Calculated properties

double perovskite Ba2InTaO6 by r2SCAN (on a learned potential's structures, which DFT didn't relax again where its forces were small, with any size correction from that potential's own relaxations) -> activation barrier for interstitial hydrogen migration in three dimensions 0.476 eV